Simulation summary

an isolated pair of neutral Be and Cl atoms, lowest electronic state found, head-on collision, by centre-of-mass energy; scalar-relativistic Hartree-Fock (remark: not checked against measurements); distance of closest approach (at 1 eV) 1.338 Å; distance of closest approach (at 3 eV) 1.278 Å; distance of closest approach (at 10 eV) 1.144 Å; distance of closest approach (at 30 eV) 0.950 Å; distance of closest approach (at 100 eV) 0.662 Å; distance of closest approach (at 300 eV) 0.4425 Å
isolated Mg⁰–Ti⁰ atom pair, lowest-energy state found, zero impact parameter, as a function of c.m. collision energy; scalar-relativistic Hartree-Fock (remark: not checked against measurements); distance of closest approach (at 3000 eV) 0.264 Å
an isolated pair of neutral Ru and Sb atoms, lowest electronic state found, head-on collision, by centre-of-mass energy; scalar-relativistic PBE0 (remark: not checked against measurements); distance of closest approach (at 1000 eV) 0.708 Å; distance of closest approach (at 3000 eV) 0.511 Å
isolated C⁰–Ta⁰ atom pair, lowest-energy state found, zero impact parameter, as a function of c.m. collision energy; scalar-relativistic r2SCAN (remark: not checked against measurements; lacks spin-orbit coupling, which matters here); distance of closest approach (at 1 eV) 1.337 Å; distance of closest approach (at 3 eV) 1.295 Å; distance of closest approach (at 10 eV) 1.195 Å; distance of closest approach (at 30 eV) 1.043 Å; distance of closest approach (at 100 eV) 0.833 Å